DFT results

## Ta2Nb4O15 [Cm]
r²SCAN results
cell volume per atom: 12.9 Å³ per atom